| compound | symmetry | case | method | theoretical Eg [eV] |
|---|---|---|---|---|
| HfTi2Se | - | (110) thin film, about 10 Å thick (on the ordered crystal's own axes), with Mo for the outermost Ti | r2SCAN meta-GGA | 0.00 |
| YZrCo2 | P4/mmm | (110) surface, 4.5 Å film | DFT-LDA | 0.00 |
| (1 1 0) Rb3TaSe2Po2 surface | Fmm2, no. 42 | 17.0 Å film | HSE12 | 2.48 |
| Y3C | - | (11-20) thin film, about 7 Å thick, with La for the outermost Y | HISS+SOC | 0.00 |
| CaBiO3 | P21/c, no. 14 | - | DFT-LDA | 0.93 |
| GeSi3 | Pmmn, no. 59 | - | EV93 | 0.89 |
| Cd2ZnSeTe2 | Cm | (010) surface, 8.8 Å film | HSE03 | 2.16 |
| Mo2SeTe3 | Cm, no. 8 | - | rSCAN | 0.83 |